Simulation summary

Ag4Ba2Ca2F4STe3 in I4mm was studied in PBEsol, where its energy of mixing from BaCaAg2Te2F2 and BaCaAg2S2F2 in the P4mm structure equals 19.58 meV/atom.
Ag4Ba2Ca2F4S3Te in I4mm was studied in PBEsol+D3(BJ) (remark: doubtful: it includes the strain energy of another functional's geometry), where its energy of mixing from BaCaAg2Te2F2 and BaCaAg2S2F2 in the P4mm structure equals 29.61 meV/atom.